Computed values

Crystal	Symmetry	Case	Functional	Result
LiAgTa2Se6	#146	-	r2SCAN	mean atomic volume 22.8 A^3/atom
ordered GeS1.5Te0.5	#156	-	rVV10	mean atomic volume 22.8 A^3/atom
ScTlS2	#166	-	r2SCAN	lowest Γ-point phonon frequency excluding acoustic modes (imaginary reported as negative) 52.74 1/cm; orientation-averaged phonon thermal conductivity at room temperature 2.215 W/m·K; lattice thermal conductivity perpendicular to the c axis at room temperature 2.822 W/m·K; phonon thermal conductivity along the c-axis at room temperature 1.003 W/m·K; mean phonon thermal conductivity κ_ph at room temperature, excluding phonon-isotope scattering 2.223 W/m·K
Ni2GeO4	Fd-3m	at 16 GPa	PBEsol+SOC	magnetic moment 0.57 Bohr magnetons per atom